low-density amorphous structure of InGaZnO₄ at 5.53 grams per cubic centimetre, O atom (bonded to 2 In and 1 Ga at 1.91 to 2.13 Å), quenched, defect-free, sample ID 6
functional: r2SCAN with semicore states
remark: such values missed their lab check; a learned potential made the glass
quadrupole coupling C_Q of ¹⁷O: 4.76 MHz